Calculated properties

Q: What does RPBE give for a single Hf adatom at an A step (with a square microfacet) of Al(111) (remark: the adatom is metastable, as it's lower once it enters or rearranges the surface)?
A: The E(step foot) − E(terrace) is -1.152 eV.